## single Ru adatom on a 1-ML pseudomorphic Mo overlayer on Ta(110)
r²SCAN+rVV10 results
remark: this method missed its lab check on metal adatoms; the added element's arrangement is assumed
ΔE_ads from the free atom (negative = exothermic): -6.106 eV

## gas-phase ion-pair process e⁻ + CF3OO → CF3⁺ + O2⁻ + e⁻, parent molecule: trifluoromethylperoxyl radical
B2GP-PLYP-D3(BJ)//ωB97X-D3(BJ) results
remark: not checked against measurements
thermochemical threshold at 0 K: 10.18 eV